Simulation summary

HSE06 run on ordered V5In0.5Ga0.5 (C2/m, no. 12), (100) in-plane biaxial strain of -1% finished: calculated energy gap = 0.00 eV
RPA@r2SCAN run on ZrSc2N (Immm, no. 71) finished: ΔE_f = -0.92 eV atom⁻¹
PBEsol run on ScHgRbF6 (P312, no. 149), -2.4% axial strain in the [11-20] direction finished: strain energy per atom = 0.867 meV/atom, axial stress under uniaxial loading (tensile positive) = -0.575 GPa
r2SCAN+SOC run on Mo2Nb2TiN5 (P3m1, no. 156) finished: ΔE_f = -1.05 eV atom⁻¹